## F on O's site in amorphous In-Ga-Zn oxide (In:Ga:Zn = 1:3:6), at an O site originally bonded to Ga at 1.82 Å, Ga at 1.90 Å, Zn at 2.02 Å
HSE06 (relaxed in HSE06) results
remark: a learned potential made the glass; not checked against measurements; one site in one model; a lower form of another sort isn't counted
transition level (−/+) below Ec: -0.50 eV

## single N-for-O substitution in an amorphous oxide with cation composition In:Ga:Zn = 1:4:1, at an O site originally bonded to Zn at 1.96 Å, Zn at 1.98 Å, Ga at 2.02 Å, In at 2.17 Å
HSE06 (relaxed in HSE06) results
remark: a learned potential made the glass; not checked against measurements, and a related check on crystals missed; one site in one model; includes a lasting rearrangement of the glass
donor level (0/+) below Ec: 0.62 eV
transition level (−/+) above Ev: 2.04 eV
donor level (0/+) above Ev: 2.42 eV

## oxygen vacancy (V_O) in amorphous indium zinc oxide with In:Zn = 1:1, 162-atom sample no. 7
HSE06 (relaxed in HSE06) results
remark: a learned potential made the glass; not checked against measurements; the RPA puts such levels lower in energy
trap depth below EC of the (+2/0) level, with the energetically preferred site taken for each charge: -0.46 eV

## interstitial O2 in an amorphous In–Ga–Zn oxide with atomic ratio In:Ga:Zn = 2:1:2, at a site beside a void where it rests at charge 0 as a triplet O2 molecule, with O bonded to no metal, and O bonded to Zn at 2.44 Å
HSE06 (relaxed in HSE06) results
remark: a learned potential made the glass; not checked against measurements, and a related check on crystals missed; one site in one model; includes a lasting rearrangement of the glass
double acceptor level (2−/−) below Ec: 0.18 eV

## substitutional N on the O site in amorphous In-Zn-O (In:Zn = 1:3), mean over sites
HSE06 (relaxed in HSE06) results
remark: a learned potential made the glass; not checked against measurements, and a related check on crystals missed
donor level (0/+) below Ec: 0.56 eV
acceptor level (−/0) below Ec: 0.73 eV
transition level (−/+) above Ev: 1.46 eV
donor level (0/+) above Ev: 1.54 eV
acceptor level (−/0) above Ev: 1.37 eV

## amorphous gallium zinc oxide (Ga:Zn = 1:2 in atomic ratio) with interstitial hydrogen, 156-atom sample no. 6
DD-PBE0 results
remark: a learned potential made the glass; not checked against measurements
conduction band minimum minus the (+1/-1) transition level from the lowest formation energy over sites in each charge state (only the hydride included for -1): 0.30 eV
trap depth below EC of the (+1/-1) level, with the energetically preferred site taken for each charge: 0.30 eV

## interstitial H in amorphous In-Ga-Zn-O with an In:Ga:Zn atomic ratio of 1:2:1, 171-atom sample no. 3
r2SCAN meta-GGA results
remark: a learned potential made the glass; not checked against measurements; the RPA puts such levels lower in energy
conduction band minimum minus the (+1/-1) transition level from the lowest formation energy over sites in each charge state (only the hydride included for -1): -0.93 eV
trap depth below EC of the (+1/-1) level, with the energetically preferred site taken for each charge: -0.84 eV

## O interstitial in amorphous In2O3, mean over sites
HISS results
remark: a learned potential made the glass; not checked against measurements, and a related check on crystals missed
transition level (2−/0) below Ec: 0.91 eV
transition level (2−/0) above Ev: 1.99 eV

## F_O in low-density a-InGaZnO4 (5.24 g/cm³), at an O site originally bonded to Ga at 1.80 Å, Ga at 1.87 Å, Zn at 1.95 Å
HSE06 (relaxed in HSE06) results
remark: a learned potential made the glass; not checked against measurements; one site in one model; the ion has left its site, so it's more like an interstitial near a neutral vacancy
transition level (−/+) below Ec: -0.43 eV

## substitutional N on the O site in amorphous In-Zn-O (In:Zn = 2:1), at an O site originally bonded to Zn at 2.09 Å, In at 2.15 Å, In at 2.17 Å, In at 2.21 Å
DD-PBE0 results
remark: a learned potential made the glass; not checked against measurements, and a related check on crystals missed; a single hole may be bound too weakly; one site in one model
donor level (0/+) below Ec: 0.30 eV
acceptor level (−/0) below Ec: 0.67 eV
donor level (0/+) above Ev: 2.16 eV
acceptor level (−/0) above Ev: 1.79 eV

## amorphous indium gallium oxide (In:Ga = 1:1 in atomic ratio) with interstitial oxygen, at a site where it rests at charge 0 as a peroxide ion, with O bonded to In at 2.19 Å, In at 2.24 Å, Ga at 2.33 Å, and O bonded to Ga at 1.87 Å, In at 2.36 Å
r2SCAN meta-GGA results
remark: a learned potential made the glass; not checked against measurements, and a related check on crystals missed; a single hole may be bound too weakly; one site in one model
acceptor level (−/0) below Ec: 0.66 eV
double acceptor level (2−/−) below Ec: 0.63 eV
acceptor level (−/0) above Ev: 0.76 eV
double acceptor level (2−/−) above Ev: 0.79 eV

## single N-for-O substitution in an amorphous oxide with cation composition In:Ga:Zn = 1:1:4, at an O site originally bonded to Ga at 1.83 Å, Zn at 1.98 Å, In at 2.05 Å
r2SCAN meta-GGA results
remark: a learned potential made the glass; not checked against measurements, and a related check on crystals missed; a single hole may be bound too weakly; one site in one model
donor level (0/+) below Ec: 0.53 eV
acceptor level (−/0) below Ec: 0.15 eV
donor level (0/+) above Ev: 0.61 eV
acceptor level (−/0) above Ev: 0.99 eV